rev-vdW-DF2 run on chd* → cyclo[CH₂CHCHCHCHCH]* + H* on Mo(110) at a CH₂CHCHCH₂ precoverage of 1.8 nm⁻², 1.12 nm² cell, chd: 1,3-cyclohexadiene (remark: this method missed its lab check on clean surfaces' barriers; the layer has a lower arrangement that the search missed) finished: transition-state energy relative to the adsorbed reactant = 0.19 eV, coverage-induced shift of the transition-state energy from its clean-surface value, both relative to the gas phase = 0.22 eV
harmonic transition-state theory on optB88-vdW//rev-vdW-DF2 run on reaction Ir(C2H4)2(Cp)* → Ir(C2H4)(Cp)* + C2H4* on Ir(211) precovered with 7.7 CO per nm², supercell area of 1.82 nm² (remark: the same calculation in rev-vdW-DF2 missed its lab check on clean surfaces' barriers; any barrier to entering the layer is left out; may be too fast, as any rise to the separated fragments isn't counted) finished: decadic logarithm of the reactive sticking coefficient at 300 °C in the absence of blocking by the layer = 0.0
rev-vdW-DF2 run on α-quartz SiO₂(0001) surface with 9.7 geminal silanols/nm², band of the bend of OH bonded to Si (the higher in wavenumber of 2 such; one mode per cell) at the reacting site after the step O-H* + SiMe3(NMe2) → O-SiMe3* + HNMe2, 1.4 nm² surface cell (remark: not checked against measurements; the product may have lower forms) finished: absolute IR intensity A per cell (E-field perpendicular to the surface) = 3.8 km/mol
HSE06 ΔSCF on r2SCAN+rVV10 geometries run on Ge(100)-(2×1) with the dangling bond of every dimer atom saturated by one H, Si atom (in SiH3; bonded to 3 H, and to Ge of the surface) of the adsorbed product of the step Ge-H* + SiH3(NiPr2) → Ge-SiH3* + HNiPr2, surface coverage 0.78 nm⁻² (remark: its lab check passed, but had no case like this; the product may have lower forms) finished: BE(Si 2p3/2) relative to E_vac of the surface prior to adsorption (single-line experimental calibration) = 104.76 eV
DFT-r2SCAN run on a Ge dangling bond (backed by three O) with added Cl near the interface of GeO2 on Ge(001), 3.6 Å into the amorphous GeO2 from interface 2 (remark: one site in one model; shallow levels aren't counted; a lower structure may be missing) finished: most stable charge state over the full Ge bandgap = 0.00 e
optB88-vdW//rev-vdW-DF2 run on HfH(cyclo[CCHCHCHCH])Cp(NH)Cl adsorbed on Hf/N-terminated HfN(100) (remark: the same calculation in rev-vdW-DF2 missed its lab check; some starts fell apart, so it may be short-lived) finished: formation energy w.r.t. Hf(s) + CH₄(g) + HCl(g) + NH₃(g) + H₂(g) = 2.93 eV
DFT-r2SCAN run on non-crystalline In–Ga–Zn oxide with [In]:[Ga]:[Zn] = 10:1:1, Zn atom (neighbours O at 1.81, 1.88 and 1.98 Å; nearest metal In at 2.94 Å; 2.48 Å from the defect) at an O vacancy (charge +2; the missing O was bonded to 2 In and 1 Zn; nearest metals In at 2.4 Å, Zn at 2.5 Å, In at 2.6 Å, In at 3.3 Å and In at 3.6 Å) (remark: such values missed their lab check; a learned potential made the glass; the structure isn't a minimum in HSE06; includes a lasting rearrangement of the glass) finished: C_Q(⁶⁷Zn) = 49.9 MHz, EFG tensor asymmetry = 0.75
r2SCAN+rVV10 run on CF₄ on clean Ni(111), coverage 1.20 × 10¹⁴ cm⁻², molecular state finished: shortest nonbonded F···Ni distance between adsorbate F and surface Ni = 3.15 angstrom, largest change in carbon-fluorine bond length on adsorption = 0.002 angstrom